DFT results

- MoCrCoIr (Pmmm): r2SCAN meta-GGA total magnetic moment per atom 0.15 μB per atom